First-principles data

linear response in PBEsol gives Ta2Be (space group I4/mcm) an electron-phonon coupling λ of 0.59. linear response in PBEsol gives rhombohedral Ti2InN (space group R-3m, no. 166) an electron-phonon coupling λ of 0.59. linear response in r2SCAN gives orthorhombic Ti3B4 (space group Immm, no. 71) an electron-phonon coupling λ of 0.22. linear response in r2SCAN predicts that tetragonal La2TlH2 (space group I4/mmm, no. 139) has an electron-phonon coupling λ of 0.44. linear response in r2SCAN predicts that rhombohedral Nb2CuZn3 (space group R-3m, no. 166) has an electron-phonon coupling λ of 0.36. linear response in r2SCAN gives Li2PdH2 (space group I4/mmm) an electron-phonon coupling λ of 0.15. linear response in PBEsol gives cubic Ba2CdBi (space group Fm-3m, no. 225) an electron-phonon coupling λ of 0.90. linear response in PBEsol predicts that orthorhombic CaCoGe2 (space group Cmcm, no. 63) has an electron-phonon coupling λ of 0.65. linear response in PBEsol predicts that tetragonal La5AcIn2 (space group I4/mmm, no. 139) has an electron-phonon coupling λ of 1.57. linear response in PBEsol predicts that tetragonal Lu2NiPd (space group P4/mmm, no. 123) has an electron-phonon coupling λ of 0.28. linear response in r2SCAN gives cubic Tl7Se8 (space group Fm-3m, no. 225) an electron-phonon coupling λ of 0.99. linear response in PBEsol gives La2Th (space group P63mc) an electron-phonon coupling λ of 1.16. linear response in PBEsol predicts that cubic RhBe4Ge (space group F-43m, no. 216) has an electron-phonon coupling λ of 0.34. linear response in PBEsol predicts that Heusler ScNi2In has an electron-phonon coupling λ of 0.32. linear response in PBEsol gives cubic TiZn7 (space group Fm-3m, no. 225) an electron-phonon coupling λ of 0.46. linear response in PBEsol predicts that hexagonal Nb3AuB4 (space group P-6m2, no. 187) has an electron-phonon coupling λ of 0.61.